Calculated properties

rhombohedral Cd₅STe₄ (space group R3m, no. 160), (112̄0) slab, 8.9 Å film / DFT (LDA) / calculated band gap 1.3 eV
hafnium monosilicide, thin (100)-oriented layer, about 14 Å thick, with Sc for the outermost Hf / DFT-HSE06 / calculated band gap 0.0 eV
orthorhombic NiCoGe₂ (space group Pmn2₁, no. 31), (100) slab, 5.1 Å film / DFT-PBE / calculated band gap 0.0 eV
monoclinic TaP₄ (space group C2/c, no. 15), (001) slab, 5.5 Å film / DFT-PBEsol / calculated band gap 0.0 eV